Calculated properties

Crystal; Symmetry; System; Method; Remark; Result
FeRh4Si2 (iron rhodium silicide); R-3m; (10-11) face, film 10.4 angstroms in thickness; rMS-RPBEl; -; "DOS near EF (about ±0.2 eV) 0.514 states/eV per atom; near-EF spin polarization -0.93 %; highest spin magnetic moment among all atomic sites 3.166 μ_B"
intermetallic SrCd2; Imma; (110) face, film 6.4 angstroms in thickness; r2SCAN+D3(BJ)-ATM; -; DOS near EF (about ±0.2 eV) 0.640 states/eV per atom
intermetallic Nb8Ir; Fmmm; (010) face, film 9.7 angstroms in thickness; DFT-r2SCAN; -; DOS near EF (about ±0.2 eV) 0.928 states/eV per atom
BaMg2PtAu; I4mm; (100) surface, 6.6 Å film; DFT-HSE06; doubtful; DOS near EF (about ±0.2 eV) 0.230 states/eV per atom
intermetallic Zr2NiCu; P2_1/m; (001) face, film 11.9 angstroms in thickness; DFT-PBEsol; -; DOS near EF (about ±0.2 eV) 1.060 states/eV per atom
intermetallic Mg5Sc4; I4/mmm; -; DFT-PBEsol; -; DOS near EF (about ±0.2 eV) 1.153 states/eV per atom
intermetallic In3Ga2Sn2; C2/m; -; DFT-HSE06; doubtful; DOS near EF (about ±0.2 eV) 0.381 states/eV per atom
Ag2V2TiS6; C2/m; (110) surface, 9.5 Å film; BLYP; -; DOS near EF (about ±0.2 eV) 0.330 states/eV per atom